PBE0-D3(BJ)/SMD//B3LYP-D4 run on aqueous cleavage of the Si-N bond of Si(NH2)3-NH2 (a cluster model of silicon nitride) by HO2⁻ (keeping its O-O bond), 3 further explicit waters, etchant at 1 mol/L, associative path (remark: this method missed its lab check; ωB97M-V's Si-N barriers are far below those from measured etch rates) finished: Gibbs free energy of activation ΔG‡ at 25 °C for the greatest climb from the reactants or any previously reached minimum = 48.8 kJ mol⁻¹, log10 of the Eyring rate constant per bond (s⁻¹) at 25 °C and 1 M etchant = 4.2
LC-ωPBE-D3(BJ)/SMD//B3LYP-D4 run on aqueous-phase silicon–nitrogen bond hydrolysis assisted by H3PO4 in silicon nitride modeled as the Si(NH2)2F-NH2 cluster, 3 further explicit waters, etchant at 1 mol/L, an alternative to the lowest path found, associative path (remark: this method missed its lab check; ωB97M-V's Si-N barriers are far below those from measured etch rates) finished: Gibbs free energy of activation ΔG‡ at 25 °C for the greatest climb from the reactants or any previously reached minimum = 108.0 kJ mol⁻¹
LC-ωPBE-D3(BJ)/SMD//B3LYP-D4 run on Si(SiH3)3-F + OH⁻ (Si-F cleavage in water, cluster model of halogen-etched Si), no further explicit waters, etchant at 1 mol/L, associative path (remark: this method missed its lab check; with so few waters the separated reactants lie too high, so the etchant seems too reactive) finished: Gibbs free energy of activation ΔG‡ at 25 °C for the greatest climb from the reactants or any previously reached minimum = 25.1 kJ mol⁻¹, log10 of the Eyring rate constant per bond (s⁻¹) at 25 °C and 1 M etchant = 8.4
LC-ωPBE-D3(BJ)/SMD//B3LYP-D4 run on splitting of Si(OH)3–CH3 (a cluster mimicking low-k organosilica) at the Si–C bond by HF under aqueous conditions, 3 further explicit waters, etchant at 1 mol/L, an alternative to the lowest path found, associative path (remark: this method missed its lab check) finished: Gibbs free energy of activation ΔG‡ at 25 °C for the greatest climb from the reactants or any previously reached minimum = 172.2 kJ mol⁻¹
ωB97M-V/SMD//B3LYP-D4 run on rupture of the Ge–H bond in GeH(GeH3)(OH)-H (a cluster representing germanium) on reaction with OH⁻ in aqueous medium, 3 further explicit waters, etchant at 1 mol/L, an alternative to the lowest path found, associative path (remark: this method missed its lab check; ωB97M-V's barriers for Ge and SiGe are far above those from measured etch rates) finished: Gibbs free energy of activation ΔG‡ at 25 °C for the greatest climb from the reactants or any previously reached minimum = 113.2 kJ mol⁻¹
ωB97M-V/SMD//B3LYP-D4 run on OH⁻ pathway for Si–N cleavage of the SiO_xN_y model cluster Si(NHSiH3)(OSiH3)(OH)-NHSiH3 in water, 3 further explicit waters, etchant at 1 mol/L, associative path (remark: this method missed its lab check; ωB97M-V's Si-N barriers are far below those from measured etch rates) finished: Gibbs free energy of activation ΔG‡ at 25 °C for the greatest climb from the reactants or any previously reached minimum = 39.8 kJ mol⁻¹, log10 of the Eyring rate constant per bond (s⁻¹) at 25 °C and 1 M etchant = 5.8, log k_2 (Eyring, per bond, k_2 in M⁻¹ s⁻¹, 25 °C, infinite dilution) = 5.9
ωB97M-V/C-PCM//B3LYP-D4 run on cleavage of the Y–O bond by aqueous HF2⁻ in the Y(OH)2(H2O)-OY(OH)2(H2O) cluster model of Y2O3, 3 further explicit waters, etchant at 1 mol/L, a path on which the metal first binds the new group (remark: this method missed its lab check; the metal has fewer neighbors than in many solids, so may react far more easily than its film; the metal may hold too few waters; ωB97M-V's barriers on metals are below measured ones; forms with a further bridge, which can be much lower, were left out) finished: Gibbs free energy of activation ΔG‡ at 25 °C for the greatest climb from the reactants or any previously reached minimum = 64.9 kJ mol⁻¹, log10 of the Eyring rate constant per bond (s⁻¹) at 25 °C and 1 M etchant = 1.4
ωB97M-V/SMD//B3LYP-D4 run on the aqueous cleavage of the Ge-O bond of Ge(OH)3-OSiH3 (a cluster model of SiGe's oxide) by OH⁻, 3 further explicit waters, etchant at 1 mol/L, associative path (remark: this method missed its lab check) finished: Gibbs free energy of activation ΔG‡ at 25 °C for the greatest climb from the reactants or any previously reached minimum = 29.3 kJ mol⁻¹, log10 of the Eyring rate constant per bond (s⁻¹) at 25 °C and 1 M etchant = 7.7
ωB97M-V/C-PCM//B3LYP-D4 run on aqueous Ge–H oxidation reaction between CH3C(O)OOH and the Ge(GeH3)2F-H cluster model of Ge, 3 further explicit waters, etchant at 1 mol/L, multistep oxidation (remark: this method missed its lab check; B3LYP-D4 and ωB97M-V disagree, so the saddle may be misplaced; probably too high, as this functional overestimates saddles with a long O-O bond; ωB97M-V's barriers for Ge and SiGe are far above those from measured etch rates) finished: Gibbs free energy of activation ΔG‡ at 25 °C for the greatest climb from the reactants or any previously reached minimum = 130.9 kJ mol⁻¹, log10 of the Eyring rate constant per bond (s⁻¹) at 25 °C and 1 M etchant = -10.1
PBE0-D3(BJ)/SMD//B3LYP-D4 run on cleavage of the Si–Ge bond by aqueous HF2⁻ in the SiH2(GeH3)-GeH3 cluster model of SiGe, 3 further explicit waters, etchant at 1 mol/L, associative path (remark: this method missed its lab check; rough, as its top isn't a saddle; ωB97M-V's barriers for Ge and SiGe are far above those from measured etch rates) finished: Gibbs free energy of activation ΔG‡ at 25 °C for the greatest climb from the reactants or any previously reached minimum = 87.6 kJ mol⁻¹, log10 of the Eyring rate constant per bond (s⁻¹) at 25 °C and 1 M etchant = -2.6
r2SCAN-D4/SMD//B3LYP-D4 run on aqueous-phase H2SO5 oxidation of the Si(SiH3)2(OH)-SiH3 cluster model of Si at its Si-Si bond, 3 further explicit waters, etchant at 1 mol/L, its parts already together, an alternative to the lowest path found, one-step oxidation (remark: this method missed its lab check) finished: Gibbs free energy of activation ΔG‡ at 25 °C for the greatest climb from the reactants or any previously reached minimum = 63.2 kJ mol⁻¹
PBE0-D3(BJ)/SMD//B3LYP-D4 run on aqueous-phase peracetic acid oxidation of the Si-Ge bond in a Si(OH)3-GeH3 cluster representing SiGe, 3 further explicit waters, etchant at 1 mol/L, multistep oxidation (remark: this method missed its lab check; ωB97M-V's barriers for Ge and SiGe are far above those from measured etch rates) finished: Gibbs free energy of activation ΔG‡ at 25 °C for the greatest climb from the reactants or any previously reached minimum = 82.2 kJ mol⁻¹, log10 of the Eyring rate constant per bond (s⁻¹) at 25 °C and 1 M etchant = -1.6
PBE0-D3(BJ)/SMD//B3LYP-D4 run on wet-etch reaction in which aqueous HF2⁻ breaks the Si-Si bond of silicon modeled as a SiH2(OH)-SiH3 cluster, 3 further explicit waters, etchant at 1 mol/L, an alternative to the lowest path found, associative path (remark: this method missed its lab check) finished: Gibbs free energy of activation ΔG‡ at 25 °C for the greatest climb from the reactants or any previously reached minimum = 67.8 kJ mol⁻¹
r2SCAN-D4/SMD//B3LYP-D4 run on cleavage of the Si–Ge bond by HF in water for the Si(GeH3)F2-GeH3 cluster model of SiGe, 3 further explicit waters, etchant at 1 mol/L, associative path (remark: this method missed its lab check; ωB97M-V's barriers for Ge and SiGe are far above those from measured etch rates) finished: Gibbs free energy of activation ΔG‡ at 25 °C for the greatest climb from the reactants or any previously reached minimum = 56.3 kJ mol⁻¹, log10 of the Eyring rate constant per bond (s⁻¹) at 25 °C and 1 M etchant = 2.9
LC-ωPBE-D3(BJ)/SMD//B3LYP-D4 run on cleavage of the Ga–P bond by H3PO4 in water for the GaCl2(H2O)-PH2 cluster model of GaP, 3 further explicit waters, etchant at 1 mol/L, a path on which the metal first binds the new group (remark: this method missed its lab check; the metal has fewer neighbors than in many solids, so may react far more easily than its film; the metal may hold too few waters; ωB97M-V's barriers on metals are below measured ones) finished: Gibbs free energy of activation ΔG‡ at 25 °C for the greatest climb from the reactants or any previously reached minimum = 42.5 kJ mol⁻¹, log10 of the Eyring rate constant per bond (s⁻¹) at 25 °C and 1 M etchant = 5.3
r2SCAN-D4/SMD//B3LYP-D4 run on neutral Si–O bond hydrolysis in Si(OH)3–OSi(OH)3 (SiO2 cluster model) in water, 3 further explicit waters, in pure water, associative path (remark: this method missed its lab check) finished: Gibbs free energy of activation ΔG‡ at 25 °C for the greatest climb from the reactants or any previously reached minimum = 75.2 kJ mol⁻¹, log10 of the Eyring rate constant per bond (s⁻¹) in pure water at 25 °C = -0.4